Simulation summary

Q: What does SevenNet-0 (machine-learned potential) give for LaCoRhPt3 (space group Imma) (remark: not the ground state)?
A: The bulk modulus is 157 GPa.

Q: What does r²SCAN give for B_Si (next to 6 Si) in GeSi7 (space group R-3m, No. 166) (1 out of 28)?
A: The density of states within about 0.4 eV of the Fermi level is 0.441 states/eV per atom.

Q: What does MS-B86bl give for the (100) surface plane of Pt2AuGa2 (space group P4/mbm, No. 127) (t_film = 14.8 Å)?
A: The density of states within about 0.2 eV of the Fermi level is 0.254 states/eV per atom.

Task: estimate the rev-vdW-DF2 result for Co_Pd (site 1 of 4) in Pd20Te7 (space group R-3, No. 148) (1 out of 20).
Answer: density of states within about 0.4 eV of the Fermi level 0.545 states/eV per atom, spin polarisation near the Fermi level -18.09 %, net spin moment of the cell 1.609 μB and largest spin moment on one atom 1.507 μB

Task: estimate the r²SCAN result for CmCl3 (space group P6_3/m, No. 176).
Answer: volume 25.2 Å³/atom

Task: estimate the HSE12+SOC result for the (110) surface of LaAgInGa (space group F-43m) (10.0 Å film).
Answer: calculated band gap 0.00 eV

Task: estimate the rev-vdW-DF2 result for RuRh2Ga3 (space group P-3m1, No. 164).
Answer: density of states within about 0.4 eV of the Fermi level 0.276 states/eV per atom

Task: estimate the PET-OMat-S (machine-learned potential) result for Ti3RhCo4Ir4 (space group P2/m, No. 10).
Answer: formation energy -0.52 eV/atom

Q: What does HSE06 give for the (11-20) surface plane of K3Cl2I (space group P-3m1, No. 164) (t_film = 9.2 Å)?
A: The surface energy is 0.20 J/m2.

Q: What does HSE06 give for a sheet of Hf2TiSe6?
A: The calculated widest gap near the Fermi level is 0.952 eV and the calculated gap between filled and empty levels is 0.952 eV.

Q: What does r²SCAN give for the (010) surface plane of Ba2NiB2O6 (space group C2/m, No. 12) (t_film = 7.9 Å)?
A: The magnetic moment is 0.18 μB/atom.

Task: estimate the AM05 result for Cd_Al in InAl2 (space group P-3m1, No. 164) (1 out of 18).
Answer: density of states within about 0.4 eV of the Fermi level 0.406 states/eV per atom

Task: estimate the r²SCAN result for Si_Ga (site 7 of 7) in Ga7P4As3 (space group Cm, No. 8) (1 out of 14).
Answer: lattice constant a 16.87 Å, lattice constant b 3.976 Å, lattice constant c 9.538 Å, mean distance from the doped site to its 4 nearest neighbours 2.313 Å and change in volume per atom -0.254 %

Task: estimate the r²SCAN result for the (110) surface plane of Sc2RhZn (space group P4/mmm, No. 123) (t_film = 4.6 Å).
Answer: density of states within about 0.2 eV of the Fermi level 0.746 states/eV per atom

Task: estimate the r²SCAN result for the (110) surface of SrMoF6 (space group I4/m) (4.3 Å film).
Answer: electron affinity 4.23 eV

Task: estimate the r²SCAN result for the (010) surface plane of TaNbAsP (space group Cm, No. 8) (t_film = 8.4 Å).
Answer: mean distance to the nearest neighbour 2.490 Å, distance between the film's outermost nuclei 7.071 Å and shortest distance between two atoms 2.383 Å